zinc-blende GaP (F-43m)
functional: DFT-PBEsol
Hill shear modulus: 53.17 GPa
Hill Young's modulus EH: 131.9 GPa
C44: 67.60 GPa
S-wave velocity of the polycrystalline material: 3.573 km s⁻¹
ΘD (elastic): 434.1 K
measured: shear modulus 56.5 GPa, Young's modulus 140 GPa, C44 71.43 GPa, transverse speed of sound 3.75 km/s, Debye temperature 445 K (cubic, 300 K)